Computed values

(0001) face of beta-Si3N4 carrying 6.0 NH2 sites and 6.0 NH sites per nm², band of the Si-N stretch of NH2 bonded to Hf and Si (3 modes per cell) at the reacting site after the step N-H* + HfI4 → N-HfI3* + HI, cell covering 1.5 square nanometres by r²SCAN+rVV10 (remark: the product may have lower forms) => average interatomic distance in the bonds that stretch 1.757 Å, bond-parallel Cartesian force constant k∥ between the two bonded atoms 16.5 eV/Å², assigned motion's contribution to the vibrational band 50 %
amorphous HfO2 on amorphous In3GaZn2O8, In atom (bonded to 4 O at 2.06 to 2.35 Å and 1 In at 2.82 Å; 2.0 Å from the defect's centre; 3.8 Å into the amorphous In3GaZn2O8 from the interface) at an O vacancy (charge 0; 4.0 Å into the amorphous In3GaZn2O8 from the interface) in a stack by HSE06 ΔSCF (remark: atoms' shifts narrowly missed their lab check; one small model of the interface; includes a wider rearrangement of the stack; atoms move off their sites; the defect has rebonded away from its first site) => In 3d core-level shift with respect to the mean binding energy in the interior of a-In3GaZn2O8 without the defect -0.14 eV